DFT results

At the r2SCAN level, orthorhombic Y2TiSnO7 [Imma, No. 74] shows a clamped-ion permittivity ε∞ computed with the r2SCAN functional of 4.59. According to r2SCAN, La2GeS5 [P21/c] has a clamped-ion permittivity ε∞ computed with the r2SCAN functional of 6.53. According to r2SCAN, monoclinic Sr3CaTi4O12 [C2, No. 5] has a clamped-ion permittivity ε∞ computed with the r2SCAN functional of 5.57. At the r2SCAN level, monoclinic Cu2CdSiTe2S2 [C2, No. 5] shows a clamped-ion permittivity ε∞ computed with the r2SCAN functional of 8.74. Measurements on BeO (P63mc) find an electronic permittivity of 2.9 (square of refractive index). At the r2SCAN level, wurtzite beryllium oxide shows a clamped-ion permittivity ε∞ computed with the r2SCAN functional of 2.95. At the r2SCAN level, rhombohedral In7Te10 [R32, No. 155] shows a clamped-ion permittivity ε∞ computed with the r2SCAN functional of 7.86. At the r2SCAN level, tetragonal CdBe4Te5 [I-4m2, No. 119] shows a clamped-ion permittivity ε∞ computed with the r2SCAN functional of 7.09. At the r2SCAN level, Cu2Ga2Se3S [C2] shows a clamped-ion permittivity ε∞ computed with the r2SCAN functional of 8.82. According to r2SCAN, SrSiF6 [R-3] has a clamped-ion permittivity ε∞ computed with the r2SCAN functional of 1.94. According to r2SCAN, orthorhombic lead sulfite [Pnma, No. 62] has a clamped-ion permittivity ε∞ computed with the r2SCAN functional of 4.15. At the r2SCAN level, tetragonal Tl2ZnGeTe4 [I-42m, No. 121] shows a clamped-ion permittivity ε∞ computed with the r2SCAN functional of 11.59. Measurements on Bi2Se3 (R-3m) find an electronic permittivity of 29 (in the basal plane, 298 K, free-carrier (Drude) part separated, infrared reflectance oscillator fit). According to r2SCAN, rhombohedral Bi2Se3 [R-3m] has a clamped-ion permittivity ε∞ computed with the r2SCAN functional of 15.17. At the r2SCAN level, rhombohedral C5N4 [R3c, No. 161] shows a clamped-ion permittivity ε∞ computed with the r2SCAN functional of 2.53. According to r2SCAN, rhombohedral Li4Sn3Se8 [R-3m, No. 166] has a clamped-ion permittivity ε∞ computed with the r2SCAN functional of 7.19. According to r2SCAN, rhombohedral Sr6CaSn(BO3)6 [R-3, No. 148] has a clamped-ion permittivity ε∞ computed with the r2SCAN functional of 3.01. According to r2SCAN, monoclinic Sr2(O2)F2 [C2/m, No. 12] has a clamped-ion permittivity ε∞ computed with the r2SCAN functional of 2.55. Measurements on MgO (cubic, Fm-3m) find an electronic permittivity of 2.964. According to r2SCAN, cubic magnesium oxide [Pm-3m, No. 221] has a clamped-ion permittivity ε∞ computed with the r2SCAN functional of 3.40. According to r2SCAN, orthorhombic K2Cu2SnTe4 [Fmm2, No. 42] has a clamped-ion permittivity ε∞ computed with the r2SCAN functional of 10.58. According to r2SCAN, monoclinic Mg2ZnS3 [Cc, No. 9] has a clamped-ion permittivity ε∞ computed with the r2SCAN functional of 4.24. According to r2SCAN, trigonal Cd3Te2S [P3m1, No. 156] has a clamped-ion permittivity ε∞ computed with the r2SCAN functional of 7.12. At the r2SCAN level, monoclinic HgZn2Te3 [Cc, No. 9] shows a clamped-ion permittivity ε∞ computed with the r2SCAN functional of 9.32. According to r2SCAN, monoclinic AgHgS [C2/m, No. 12] has a clamped-ion permittivity ε∞ computed with the r2SCAN functional of 8.35. At the r2SCAN level, stannite-type Cu2CdSiTe4 shows a clamped-ion permittivity ε∞ computed with the r2SCAN functional of 10.76. At the r2SCAN level, Zn3SeS2 [P3m1] shows a clamped-ion permittivity ε∞ computed with the r2SCAN functional of 5.75.